CuAgZn4In2Se8 (Amm2) was studied in DFT-PBEsol, where its atomic volume equals 23.9 Å³ per atom.

Within PET-MAD-S 1.6 (machine-learned potential), NaCu4Sb2 (R-3m) is found to have an atomic volume of 18.8 Å³ per atom.

LaY3Al4O12 (Im-3m) was studied in r2SCAN+D3(BJ)-ATM, where its atomic volume equals 10.1 Å³ per atom.

Within DFT-PBE, GeBi2Se2Te2 (Pmm2) is found to have an atomic volume of 32.7 Å³ per atom.